DFT results

bare AlN(10-10), etch step Cl2(g) → Cl (on 1 Al and 1 N) + Cl (on 1 Al) (Cl2 breaking its Cl-Cl bond), 0.93 nm² cell by HSE06-D3(BJ)//r²SCAN+rVV10 (remark: not checked against measurements) → initial-state adsorption energy E$_{ads}$ (negative values indicate binding) -1.11 eV, E(product) − E(separated reactants) -3.25 eV
the gas-phase dissociative ionization e⁻ + Ti(NMe2)(OH)2 → Ti(NMe2)(OH)⁺ + OH + 2 e⁻ by PBE0-D3(BJ)//ωB97X-D3(BJ) (remark: not checked against measurements) → thermochemical threshold at 0 K 11.28 eV
gaseous CH2NMe2, name: dimethylaminomethyl radical by ωB97X-D3(BJ) → ZPE 2.926 eV
SiH$_{3}$CH$_{3}$ + HCl → SiH$_{3}$Cl + CH$_{4}$ (gas-phase protonolysis) by CCSD(T)//ωB97X-D3(BJ) (remark: the same calculation in ωB97M-V missed its lab check on activation energies) → activation enthalpy at 298 K relative to the separated reactants on the singlet surface 176.8 kJ/mol
monoclinic ZrO$_{2}$($\bar{1}$11), hydroxylated (4.5 bridging OH per nm²), reaction O-H* + Hf(NMe2)4 → O-Hf(NMe2)3* + HNMe2 (Hf(NMe2)4 = tetrakis(dimethylamido)hafnium) at a full inhibitor layer of butylphosphonic acid (bound by BuPO3H2 + OH* → PC4H10O3* + H2O; 4.5 per nm²), less one molecule per cell,, A = 1.33 nm² per cell by r²SCAN+rVV10 (remark: an unconfirmed saddle; the reference layer relaxed to a lower form) → r‡(H–N) for the reacting atoms 1.37 Å, r‡(Hf–O) for the reacting atoms 4.15 Å, r‡(O–H) for the reacting atoms 1.20 Å, r‡(Hf–N) for the reacting atoms 2.16 Å
(0001)-oriented beta-Si$_{3}$N$_{4}$ with 6.0 NH$_{2}$ plus 6.0 NH per nm² of surface, recoil ejection of Si(NH2) from the surface, one run with Si(NH$_{2}$) recoiling as a unit at an initial 22.62 eV along the outward normal, bound to the surface by 3 Si–N bonds, its Si starting 2.27 Å below the uppermost atom, 1.50 nm² supercell at 0 K by r²SCAN molecular dynamics → outward normal displacement Δz of Si(NH$_{2}$) at 5.4 fs 0.530 Å, outward normal displacement Δz of Si(NH$_{2}$) at 10.84 fs 1.01 Å, outward normal displacement Δz of Si(NH$_{2}$) at 17.65 fs 1.54 Å, outward normal displacement Δz of Si(NH$_{2}$) at 25.56 fs 2.04 Å, outward normal displacement Δz of Si(NH$_{2}$) at 35.01 fs 2.55 Å, outward normal displacement Δz of Si(NH$_{2}$) at 45.03 fs 3.02 Å
gaseous W(OMe)2, name: dimethoxotungsten by ωB97M-V//ωB97X-D3(BJ) (remark: a ground state's spin is unsure) → W 6s component of the MO emptied upon vertical ionization 65 %, W 5d component of the MO emptied upon vertical ionization 33 %, RMS radius of the vertically ionized orbital 1.8 Å
amorphous SiO$_{2}$ film surface with an areal OH density of 4.1/nm², reaction O-H* + RuCpEt(CO)2 → O-RuEt(CO)2* + CpH (RuCpEt(CO)2 = dicarbonyl(cyclopentadienyl)(ethyl)ruthenium) at a full inhibitor layer of (dimethylamino)trimethylsilane (bound by SiMe3(NMe2) + H* → SiC3H9* + C2H7N; 2.8 per nm²), less one molecule per cell,, A = 1.45 nm² per cell by optB88-vdW//r²SCAN+rVV10 (remark: not checked against measurements; one patch of a glass that a learned potential made; the slab has a lower form) → TS energy relative to separated reactants 0.79 eV, activation energy from the adsorbed state 1.74 eV, change in transition-state energy on inhibition, inhibited minus uninhibited, most favourable site on each surface 0.66 eV, ΔE$_{rxn}$ (separated reactants → adsorbed products) 0.33 eV, overall energy change of reaction from isolated reactants to isolated products 1.22 eV
reaction C$_{2}$H$_{2}$* + O* → CHC* + OH* on the Ru(0001) surface by rev-vdW-DF2 (remark: this method missed its lab check) → activation barrier from reactants adsorbed at infinite separation 1.82 eV
CF2O adsorbed on Rh(211) by rev-vdW-DF2 (remark: some starts fell apart, so it may be short-lived) → ΔE$_{ZPE}$,ads -0.01 eV, net QTAIM charge on the adsorbate -0.66 e, work function change upon adsorption at one adsorbate per 1.07 nm² 0.47 eV, largest harmonic frequency of the adsorbed species 1012 cm-1
orthorhombic ScGe (scandium germanide) (space group No. 63), structure optimized with r2SCAN, axes chosen so that b > a > c by LAK → average Fermi velocity 5.42 ×10⁵ m/s
N on O's site in amorphous InGaZnO4 of low density (5.24 g/cm³), mean over sites by DD-PBE0 (remark: a learned potential made the glass; not checked against measurements, and a related check on crystals missed) → V_O filling energy per ½N$_{2}$ (charge 0 vacant, -1 occupied, ε$_{F}$ at the CBM, negative if energy is released) -0.34 eV, V_O filling energy per ½N$_{2}$ (charge +2 vacant, -1 occupied, ε$_{F}$ at the CBM, negative if energy is released) -1.77 eV
an extra Cu atom in amorphous Ti37Al27C36, relaxed from the largest voids, mean over sites by DFT (r2SCAN) (remark: a learned potential made the glass) → local moment on the Cu atom at its resting site 0.0 Bohr magnetons, distance from Cu to its nearest neighbor at rest 2.12 Å
beta-Ga$_{2}$O$_{3}$ (space group No. 12), F$_{O}$ center, at the 4i position with 3 Ga nearest neighbours at 1.91 Å on average by hybrid DFT (HSE06) (remark: this method missed its lab check) → q$_{max}$ (stable charge states) 1 e, lowest stable net charge 0.00 e
Si(CH$_{3}$)$_{3}$–OH + F⁻(aq) (Si–O cleavage, low-k OSG cluster model), 3 additional explicit water molecules, 1 M etchant, associative mechanism by ωB97M-V/C-PCM//B3LYP-D4 (remark: this method missed its lab check) → activation free energy at 25 °C (largest rise from the reactants or any earlier minimum) 94.9 kJ/mol, per-bond log10 TST rate (rate in s⁻¹) for 1 M etchant at T = 25 °C -3.8
the gas-phase reaction NH3 + Si(OH)3(Si(OH)3) → SiH(OH)3 + Si(OH)3(NH2), second reactant: a molecular model of an oxygen vacancy, which is an Si-Si bond; surface modeled: silica by transition-state theory with Eckart tunneling on CCSD(T)//ωB97X-D3(BJ) (remark: not checked against measurements; another of the model's groups binds in the highest saddle, which may lie too low; one step's saddle wasn't found in DFT) → log10 k$_{HPL}$ at 100 °C (k in cm³/molecule/s) -27.5, log10 k$_{HPL}$ at 200 °C (k in cm³/molecule/s) -24.7, log10 k$_{HPL}$ at 300 °C (k in cm³/molecule/s) -22.9, log10 k$_{HPL}$ at 400 °C (k in cm³/molecule/s) -21.6